Calculated properties

RaGa2H6 [R3m] by PBEsol (remark: without LO-TO splitting) => maximum zone-center phonon frequency (no LO-TO splitting) 1758 cm^-1
cubic ScTiMn4 [F-43m, cubic] by PBEsol => single-crystal elastic constant C44 48.54 GPa, maximum atom-resolved spin moment 0.428 μB, ν (Hill average) 0.401, isotropic aggregate VP 6.222 km/s, isotropic aggregate VS 2.527 km/s, Debye temperature ΘD from the average sound velocity 364.1 K
tetragonal MgZnO2 [P-4m2, tetragonal], under biaxial strain of -4.5% in the (001) plane by r2SCAN => lattice constant a 3.085 Å, lattice parameter c 9.634 Å, mass per unit volume 4.408 g cm⁻³, average nearest-neighbor distance 1.951 Å, shortest Zn–neighbor distance in the first coordination shell 1.963 Å, longest center-to-vertex distance in the Zn coordination polyhedron 1.968 Å
orthorhombic Ba6PtAg [Amm2, orthorhombic], in the Ca6PtAg lattice by AM05 => DOS near EF (about ±0.2 eV) 1.024 states/eV per atom
orthorhombic CaLaCoCu [Amm2, orthorhombic], in the CaLaIrCu lattice by PBEsol (remark: without LO-TO splitting) => maximum zone-center phonon frequency (no LO-TO splitting) 179 cm^-1
monoclinic LiC2O2 [C2/m, monoclinic], under biaxial strain of -1% in the (010) plane by MS2 => theoretical Eg (direct) 3.062 eV
NbTiMn4 [F-43m] by r2SCAN (remark: doubtful) => K0 172 GPa
cubic Pd3In [Pm-3m, cubic], +1.6% strain applied along the [110] axis by WC => average volume per atom 15.9 Å³ per atom